{"compound": "O-covered Pt(111) (0.25 ML, fcc sites, 2×2)", "system": "surface Pt atom (bonded to O and 9 Pt, and to Ru of the adsorbate; 1.1 Å below the adsorbate-free surface's top heavy atom) beside the adsorbed product of the step Ru(dmbd)(CO)3 → C9H9O3Ru* + H* (Ru(dmbd)(CO)3 dissociates at a C-H bond of one of the diene's methyls; dmbd = 2,3-dimethylbutadiene), coverage 0.94 per nm²", "method": "RPBE ΔSCF on r2SCAN+rVV10 geometries", "remark": "its lab check passed, but had no case like this; the program warned about the relaxation's electronic state; the product may have lower forms", "core-level Pt 4f7/2 binding energy (from the Fermi level, calibrated to one measured line) [eV]": 71.39, "core-level Pt 4f7/2 binding-energy shift (relative to the substrate's own line) [eV]": 0.33}